Calculated properties

Formula	Symmetry	Theory	Elastic tensor component C44 [GPa]	ν (Hill average)	Polycrystalline longitudinal sound velocity [km s⁻¹]	Polycrystalline transverse sound velocity [km s⁻¹]	Debye temperature derived from elastic moduli [K]
KInBa₂Br₆ (potassium indium barium bromide)	R3, #146	PET-OMAD-S (machine-learned potential)	3.85	0.397	2.226	0.920	89.98
PbBi₂O₆ (lead bismuth oxide)	P3̄1m, #162	MACE-MPA-0 (machine-learned potential)	28.96	0.299	3.678	1.968	255.8